Calculations on a Zn atom (bonded to 4 O at 1.87 to 2.26 Å; 2.3 Å from the defect's centre; 0.8 Å into the amorphous InGa3Zn2O8 from the interface) at a Ga vacancy with added 2 H (charge -1; 2.4 Å into the amorphous InGa3Zn2O8 from the interface) in a stack of amorphous InGa3Zn2O8 with an amorphous Al2O3 overlayer with HSE06 ΔSCF (remark: atoms' shifts narrowly missed their lab check; one small model of the interface; includes a wider rearrangement of the stack) yield a Zn 2p chemical shift from the average binding energy in the bulk-like region of the amorphous InGa3Zn2O8 in the absence of the defect of 0.05 eV.
With HSE06-D3(BJ)//r2SCAN+rVV10 with a ωB97M-V cluster correction, we obtain for the etch step (*Si)(*SiH)2SiH + HCl(g) → (*Si)(*SiH)2SiCl + H2(g) (HCl replacing H) on Si(110), with one H on each top Si atom (1.25 nm² cell) (remark: r2SCAN+rVV10 missed its lab check on barriers; includes a rearrangement after desorption) an effective barrier (largest energy rise from an earlier to a later state along the pathway, including desorption) of 1.55 eV.